ωB97M-V/C-PCM//B3LYP-D4 predicts that acid hydrolysis of the Ge–N bond by aqueous H3O⁺ in the GeF3-NH2 cluster model of an oxidized germanium nitride surface (3 further explicit waters, etchant at 1 mol/L, associative path) (remark: this method missed its lab check) has a Gibbs free energy of activation ΔG‡ at 25 °C for the greatest climb from the reactants or any previously reached minimum of 111.7 kJ mol⁻¹ and a log10 of the reaction rate per bond in 1/s from the Eyring equation at 25 °C with 1 M etchant of -6.8.
r²SCAN gives Tc replacing Zr (TcZr) in monoclinic ZrO2 (P2_1/c, No. 14) (net spin 0 μB at charge +3 and 1 μB at charge +2) (remark: the host itself traps this carrier about as well; this method missed its lab check) a (3+/2+) thermodynamic transition level above the valence band edge of 0.24 eV and a (3+/2+) thermodynamic transition level below the conduction band edge of 3.91 eV.
rev-vdW-DF2 predicts that an ordered monolayer of the carboxylic acid C7H5F9O2 (R-COOH → RCOO* + ½ H2, R = 1H,1H,2H,2H-perfluorohexyl) on pristine (0001) facet of Co (remark: not checked against measurements; a small difference, which magnifies errors) has a reaction energy ΔEr per molecule inserted into the monolayer (from 2.72 to 3.17 molecules/nm², negative if downhill) of -1.9 eV and a reaction energy ΔEr per molecule inserted into the monolayer (from 3.17 to 3.81 molecules/nm², negative if downhill) of -1.3 eV.
PBEsol gives Y replacing Ti (YTi) in B1 TiC (remark: not checked against measurements) an Ω_rel of 10.2 Å³, a biaxial strain coefficient of the formation energy, (001) plane, tensile strain positive of -266 meV/% and a slope of defect formation energy vs. axial tensile strain, uniaxial stress in the [100] direction of -109 meV/%.
ωB97M-V//ωB97X-D3(BJ) predicts that the electron-impact appearance of THF⁺ from gaseous Co(CO)2(NO)(thf), with neutral Co(CO)2(NO) and 2 e⁻ as co-products (thf: tetrahydrofuran) (remark: not checked against measurements; spin-contaminated) has an Eth (thermochemical, 0 K) of 9.98 eV.
r2SCAN-D4//ωB97X-D3(BJ) predicts that the protonolysis reaction Ta(NH2)2I3(g) + NH3(g) → Ta(NH2)3I2(g) + HI(g) (remark: the same calculation in ωB97M-V missed its lab check on transition metals' reaction enthalpies) has an enthalpy change from reactants to products at 298 K of 39.3 kJ mol⁻¹.
rev-vdW-DF2//r2SCAN+rVV10 predicts that the etch step *RuO2Cl + *Cl → RuO2Cl2(g) (the Ru is an adatom, and takes Cl from the terrace) on Ru(10-10) with 6.5×10¹⁴ cm⁻² Cl adsorbed on the terrace (0.92 nm² cell) (remark: not checked against measurements; a higher saddle may lie on the way; its electronic state is in doubt; r2SCAN+rVV10's magnetism here may be an artefact; the product is barely a minimum; the saddle may be that of another motion) has an activation energy of the reverse reaction, measured from the adsorbed products of 0.00 eV.
r2SCAN+rVV10 gives the etch step (*Ge)(*GeH)(*Si)Si(OH) + HCl(g) → (*GeH)(*Si)SiCl(OH) + *GeH (HCl breaking the Si-Ge back bond) on (100)-oriented Si0.5Ge0.5 with every surface dimer passivated as Si–OH and Ge–H, on alternate sides of the dimer row (at the Si that starts bonded to O at 1.66, Si at 2.36, Ge at 2.39 and Ge at 2.47 Å, whose 2.39 Å bond breaks, 1.22 nm² cell) (remark: its k-points omit Γ, so the gap may be too wide; one random arrangement of the alloy) a vacuum-referenced highest occupied eigenvalue of the slab prior to the step of -4.72 eV, a lowest unoccupied level of the slab relative to the vacuum level before reaction of -3.24 eV, a slab HOMO energy vs. vacuum after reaction, with any gas-phase product removed of -4.89 eV and a lowest unoccupied energy level of the slab relative to vacuum after the reaction step and removal of any gaseous product of -3.25 eV.
ωB97X-D3(BJ) gives Sn(CH3)4 + NH2 → Sn(CH2)(CH3)3 + NH3 (abstraction, gas phase) a bond length r(C–H) (reactant 1, reacting bond) of 1.10 Å, a Mayer bond order of the reacting C-H bond in the first reactant of 0.95, a first reactant's Hirshfeld charge on tin of 0.52 e and a Hirshfeld atomic charge of the carbon at the reaction centre in the first reactant of -0.26 e.
r2SCAN+rVV10 predicts that the etch step (*Si)2(*SiI)SiI + Cl2(g) → (*Si)2SiICl + *SiICl (Cl2 breaking the Si-Si dimer bond) on I-Si(100) surface (2×1, 1 I on each dimer atom) (1.18 nm² cell) (remark: includes the strain of a crowded layer) has a zero-point contribution to the adsorption energy of the reactant of 0.01 eV and a ZPE correction to ΔE_rxn (product relative to separated reactants) of 0.04 eV.
r2SCAN on PBEsol geometries predicts that Pd randomly substituted for Ti in TiSi2 (Fddd, No. 70) (2.9 per 100 lattice sites, or 9% of the Ti sites) has a g(EF), electronic density of states per atom at the Fermi level of 0.32 states/(eV atom).
PBEsol on HSE06 geometries predicts that the La-Sn pair (LaHf–SnHf) in baddeleyite-type HfO2 (charge 0, spin 1/2, about C1 symmetry, nucleus: Hf with 7 O at 2.03 to 2.21 Å, 2.18 Å from the atom with the most spin) (remark: the isotropic part lacks core polarization) has an A_iso(¹⁷⁷Hf) of -8.76 MHz and a dipolar ¹⁷⁷Hf hyperfine coupling constant T (A∥ = a_iso + 2T) of -0.41 MHz.
G0W0@ωB97X-D3(BJ)//ωB97X-D3(BJ) predicts that gaseous MoCp2H2 (name: bis(cyclopentadienyl)dihydridomolybdenum) (remark: not checked against measurements) has a binding energy of occupied level 13 counted down from the HOMO, degenerate levels counted once of 22.6 eV and a binding energy of occupied level 14 counted down from the HOMO, degenerate levels counted once of 26.9 eV.
RPBE gives a Si dangling bond (backed by three C) near the interface of SiO2 on 4H-SiC(1-100) (0.2 Å into the 4H-SiC from interface 1, total charge 0, reaction: Si• + H2O → Si-OH + H) (remark: one path at one site in one model; not checked against measurements) a forward barrier height of 1.25 eV.
LAK on r2SCAN geometries predicts that an In atom (bonded to 6 O at 2.12 to 2.36 Å) in amorphous In-Ga oxide (In:Ga = 1:1) (defect-free, quenched sample 6) (remark: such values missed their lab check, which had only other elements; a learned potential made the glass) has a ¹¹⁵In C_Q of 232 MHz.
DD-PBE0 on HSE06 geometries gives the Cl-P pair (ClC–PC) in 4H-SiC (4H polytype, charge -1, spin 1/2, on the hexagonal site of C and the quasi-cubic site of C, about C1 symmetry, nucleus: C with 4 Si at 1.84 to 1.89 Å, 1.84 Å from the atom with the most spin) (remark: probably depends on the cell's size) a carbon-13 contact hyperfine coupling of 21.8 MHz, a b(¹³C) (where A∥ = a + 2b) of 1.81 MHz and a net spin within the atom's Voronoi cell of 0.027 electrons.
r2SCAN with half a core hole predicts that an O atom (neighbours Ga at 1.88 Å (which has 5 O), In at 2.07 Å (5 O), In at 2.22 Å (6 O); 3.53 Å from the defect) at an O vacancy (charge +2; the missing O was bonded to 2 In and 1 Ga; nearest metals Ga at 2.6 Å, In at 2.6 Å, In at 2.8 Å, In at 3.2 Å and In at 3.4 Å) in amorphous indium gallium oxide with an atomic In:Ga ratio of 2:1 (1 eV broadening, energy scale calibrated to ZnO's measured peak) (remark: not checked against measurements; a learned potential made the glass; includes a lasting rearrangement of the glass) has a peak absorption cross section at the oxygen K edge (1st peak out of 4) of 1.13 Mb, an oxygen K-edge photoabsorption cross section at peak 2 of 4 of 0.76 Mb, a peak absorption cross section σ_peak at the oxygen K edge (3rd peak out of 4) of 0.78 Mb and an O K-edge XAS intensity at the top of peak 4 of 4 (as a cross section) of 0.49 Mb.
r²SCAN gives an In atom (bonded to 6 O; 3.95 Å from the defect) at an O vacancy holding one H (charge -1; as H on metal; the missing O was bonded to 1 In and 2 Ga; nearest metals Ga at 1.3 Å, Ga at 2.0 Å, In at 2.2 Å, Ga at 3.5 Å and Ga at 3.6 Å) in amorphous indium gallium oxide with an atomic In:Ga ratio of 1:5 (remark: not checked against measurements; a learned potential made the glass; metals trap two of the electrons, and in HSE06 such forms are almost never as stable as charge +1; without the cell's charged background, about 0.2 eV higher per unit of positive charge; with the core hole its sign may differ) an initial-state In 1s core-level shift (CLS) from the mean In binding energy in the defect-free film of -0.51 eV and a change in the atom's initial-state In 1s binding energy on introducing the defect of -0.07 eV.
ωB97M-V//ωB97X-D3(BJ) gives the protonolysis reaction TiCl2F2(g) + HF(g) → TiClF3(g) + HCl(g) a κ_Eckart (highest TS, 100 °C) of 1.2, a κ_Eckart (highest TS, 200 °C) of 1.1, a κ_Eckart (highest TS, 300 °C) of 1.1 and a κ_Eckart (highest TS, 400 °C) of 1.1.
r2SCAN with HSE06 band edges gives Ta on Al's site in Al7BN8 (Cm) (an ordered alloy, on the 4b site with 4 N neighbours at a mean 1.90 Å) (remark: spin-orbit coupling matters here, and is left out; less sure for a partly filled d or f shell; a charge may not be stable; the carriers may be the host's own; the host's gap may be too narrow) a (-/2-) thermodynamic transition level above the valence band edge of 4.88 eV and a (-/2-) thermodynamic transition level below the conduction band edge of 0.21 eV.
r2SCAN+rVV10 on r2SCAN geometries gives an extra Rh atom in amorphous Ga2O3 (charge +3, Fermi level at mid-gap, mean over cells' lowest sites) (remark: not checked against measurements; a learned potential made the glass) a solution energy relative to bulk Rh of 0.69 eV and an insertion energy relative to an isolated Rh atom of -5.10 eV.
PBEsol on HSE06 geometries gives Ag on Si's site in beta-Si3N4 (P63/m) (charge 0, spin 3/2, about Cs symmetry, nucleus: Si with 4 N at 1.72 to 1.73 Å, 1.73 Å from the atom with the most spin, the lower in axial coupling's size of 2 such) (remark: the isotropic part lacks core polarization) a Fermi-contact hyperfine coupling a for silicon-29 of 4.51 MHz and a ²⁹Si anisotropic HFCC A_aniso (A∥ = A_iso + 2A_aniso) of -0.41 MHz.
r2SCAN+rVV10//rev-vdW-DF2 predicts that the surface reaction CH3OH_ads → CH3O_ads + H_ads on Mo(321) with 7.2 × 10¹⁴ cm⁻² of preadsorbed Cl (1.11 nm² cell) (remark: the same calculation in rev-vdW-DF2 missed its lab check on clean surfaces' barriers) has an energy barrier for the surface reaction from the adsorbed initial state of 0.34 eV, an activation barrier for the back reaction starting from separately adsorbed products of 1.67 eV and an ETS(covered) − ETS(clean), both relative to the gas phase of 0.02 eV.
HISS predicts that Zn_Al point defect close to the interface of amorphous Al2O3 on amorphous In3GaZn2O8 (0.7 Å into the amorphous Al2O3 from interface 2, at a site bonded to 5 O) (remark: one site in one model; shallow levels aren't counted) has an equilibrium charge state for EF = E_VBM of a-In3GaZn2O8 of 0.00 e and a most stable charge state when EF lies at the CBM of a-In3GaZn2O8 of -1 e.